We ran MACE-MPA-0 (machine-learned potential) on V10CoNi in No. 12 and found that its energy of formation is -0.1 eV per atom.
When Y3Bi5O4 in C2 is calculated with optB86b-vdW (remark: doubtful: it includes the strain energy of another functional's geometry), the energy of formation is -1.6 eV per atom.
When CuAuAg4 in No. 12 is calculated with MS-B86bl (remark: doubtful: it includes the strain energy of another functional's geometry), the energy of formation is 0.0 eV per atom.
When Zn2AlGa3O8 in No. 166 is calculated with DFT-LDA, the energy of formation is -2.3 eV per atom.